We ran CHGNet 0.3.0 (machine-learned potential) on CuAlCr4S8 in F-43m (+0.75% biaxial strain in the (001) plane) and found that its total energy per atom referenced to zero strain is 0.447 meV atom⁻¹ and its mean biaxial stress (tension positive) is 0.539 GPa.

We ran DFT-PBE on SrHfSb₂S₂ in P4mm (remark: without LO-TO splitting) and found that its highest optical phonon frequency at Γ is 275 cm-1.